Computed values

DFT (r2SCAN) run on Cu (copper) (space group Fm-3m), brittle cleavage along a (111) sheet of Au solutes occupying Cu lattice sites, Au coverage 4.52 atoms nm⁻² or 1 per 4 primitive 1×1 cells, no net cell charge, cleavage through a 2.06 Å interlayer gap (remark: not checked against measurements) finished: change in work of separation per Au solute atom vs. the undoped crystal, without surface relaxation = -0.56 eV, maximum traction under rigid separation = 19.5 GPa, relative change in maximum cleavage stress compared with the pristine crystal = -12.2 %